DFT results

transition structure for formation of SnH(CH$_3$)$_3$ and BH$_2$CH$_3$ via gas-phase ligand exchange of Sn(CH$_3$)$_4$ with BH$_3$, singlet path by ωB97X-D3(BJ) => incipient B–C bond distance 2.03 angstrom, Mayer bond order between the bond-forming B and C atoms 0.46